First-principles data

Crystal; Symmetry; System; Functional; Remark; Result
TaGe; I4₁md, tetragonal; fixed TaP cell; GGA-PBEsol; -; "density of states N(E) averaged over approximately EF ± 0.2 eV 0.779 states/eV per atom; ⟨vF⟩ 2.590 10⁵ m/s"
LaInSiSn; Pmmm, orthorhombic; -; GGA-PBEsol; -; mean atomic volume 23.9 Å³ per atom
Mo₂Al₂C; P6₃/mmc, hexagonal; -; BEEF-vdW; -; mean atomic volume 14.7 Å³ per atom
Ca₅VO₆; C2/m, monoclinic; uniaxial [010] strain of -2%; r²SCANh; not the ground state; "highest spin magnetic moment among all atomic sites 2.443 μB; strain energy 3.423 meV per atom; uniaxial normal stress (compression negative) -4.247 GPa"
NSe₂O; P1̄, triclinic; -; r²SCAN+D3(BJ); without LO-TO splitting; highest Γ-point phonon frequency 859 cm^-1
Lu₂AgO₂; I4/mmm, tetragonal; -; rVV10; -; calculated energy gap 0.00 eV
Sc₄Ag₄AlIn₃; Imm2, orthorhombic; -; GGA-PBEsol; doubtful: it relaxed to a cell whose proportions differ from the given one's by over 8%; "density of states N(E) averaged over approximately EF ± 0.4 eV 0.691 states/eV per atom; G_VRH 43.56 GPa; VRH-averaged elastic modulus E 111.9 GPa; highest zone-center phonon frequency of the computed cell 282.2 cm^-1; ΔH_mix relative to ScAgIn (P6̄m2) and ScAgAl (P6̄m2) 2.392 meV per atom; νH 0.284"
KNa₃TiS₄; P4̄3m, cubic; -; PET-MAD-S 1.6+D3(BJ) (machine-learned potential); -; "G_VRH 4.33 GPa; VRH-averaged elastic modulus E 12.00 GPa; elastic constant C11 34.39 GPa; elastic constant C12 9.55 GPa; elastic constant C44 1.73 GPa; νH 0.388"